RbBiO3 (P3), compare: structure by DFT (PBE) → volume per atom (PBE) 19.63 Å3/atom, ΔEf (PBE) -1.114 eV per atom
PtTl2I6 (P4/mnc, no. 128), compare: mixture by DFT (PBE) → volume per atom (PBE) 38.88 Å3/atom, ΔEf (PBE) -0.393 eV per atom